Compound	Space group	Functional	Result
CrVMo2O6	R3	r²SCAN+U	mean Bader charge on chromium atoms 1.85 e; mean Bader charge on vanadium atoms 1.92 e; mean Bader charge on molybdenum atoms 1.98 e; mean Bader charge on oxygen atoms -1.29 e
tetragonal ScRuZn	I4mm, no. 107	r2SCAN meta-GGA	mean Bader charge on scandium atoms 1.50 e; mean Bader charge on ruthenium atoms -1.24 e; mean Bader charge on zinc atoms -0.26 e
orthorhombic CaYCu10	Pmmm, no. 47	r2SCAN meta-GGA	mean Bader charge on calcium atoms 1.39 e; mean Bader charge on yttrium atoms 1.74 e; mean Bader charge on copper atoms -0.31 e
NiPtZn	Amm2	r2SCAN meta-GGA	mean Bader charge on nickel atoms 0.15 e; mean Bader charge on platinum atoms -0.69 e; mean Bader charge on zinc atoms 0.54 e